DFT results

## the Σ11 (332)[1-10] symmetric tilt grain boundary in bcc Nb
RPBE results
remark: the same calculation in r2SCAN missed its lab check
grain boundary energy: 1.048 J m-2

## Σ21(541)[-111] STGB in fcc Ag
RPBE results
remark: the same calculation in r2SCAN missed its lab check; may depend on the cell's size
grain boundary energy: 0.390 J m-2

## Σ33 (225)[1-10] symmetric tilt grain boundary in rock-salt MgO
DFT-PBEsol results
remark: not checked against measurements
grain boundary energy: 2.448 J m-2

## the Σ17 (223)[1-10] symmetric tilt grain boundary in fcc Ir
DFT-r2SCAN results
remark: this method missed its lab check
grain boundary energy: 1.416 J m-2
BFV (boundary free volume per unit area): 0.20 Å

## (312) twin boundary in θ-CuAl2
RPBE results
remark: not checked against measurements
grain boundary energy: 0.289 J m-2

## Σ19 (331)[1-10] symmetric tilt grain boundary in rock-salt HfN
DFT-r2SCAN results
remark: not checked against measurements
grain boundary energy: 1.895 J m-2
area-normalized excess volume: 0.68 Å

## asymmetric 27.8° grain boundary (2 -8 7)/(-10 4 1) (Σ13) in bcc W
RPBE results
remark: not checked against measurements
grain boundary energy: 2.53 J m-2

## twin boundary with (312) boundary plane in MoSi2 (C11b structure)
DFT-PBEsol results
remark: not checked against measurements
grain boundary energy: 2.210 J m-2

## diamond-structure Ge asymmetric tilt GB (Σ = 3, GB planes (110) and (114), tilt axis [1-10])
DFT-HSE06 results
remark: not checked against measurements; may depend on the cell's size
grain boundary energy: 0.410 J m-2

## Σ55 (9-52)[11-2] symmetric tilt grain boundary in bcc Mo
DFT-r2SCAN results
remark: this method missed its lab check
grain boundary energy: 2.218 J m-2
area-normalized excess volume: 0.28 Å

## (201)[010] STGB in rutile SnO2
DFT-PBEsol results
remark: not checked against measurements; may depend on the cell's size
grain boundary energy: 1.742 J m-2

## the Σ67 (337)[1-10] symmetric tilt grain boundary in fcc Al
RPBE results
remark: the same calculation in r2SCAN missed its lab check; a lower structure may exist; may depend on the cell's size
grain boundary energy: 0.347 J m-2

## fcc Rh grain boundary (Σ13, symmetric tilt, rotation axis [-111], GB plane (431))
RPBE results
remark: the same calculation in r2SCAN missed its lab check
grain boundary energy: 1.433 J m-2

## asymmetric 40.5° grain boundary (5 -14 3)/(-5 -13 6) (Σ23) in fcc Cu
DFT-PBEsol results
remark: not checked against measurements
grain boundary energy: 1.1 J m-2

## the (30-31)[1-210] symmetric tilt grain boundary in hcp Os
DFT-PBEsol results
remark: the same calculation in r2SCAN missed its lab check
grain boundary energy: 2.241 J m-2

## the asymmetric 43.1° grain boundary (3 -15 5)/(13 -9 3) (Σ37) in CsCl-type RuAl
DFT-PBEsol results
remark: not checked against measurements
grain boundary energy: 1.73 J m-2